r2SCAN+rVV10 run on Ir(111) with its terrace covered by 5.9 Cl per nm², etch step *IrCl3 + *Cl → IrCl4(g) (the Ir is an adatom, and takes Cl from the terrace), in-plane supercell area: 1.02 nm2 finished: iridium-chlorine distance in the transition-state geometry, for the bond that forms = 2.66 Å, lower bound on the imaginary frequency of the transition state = 99 1/cm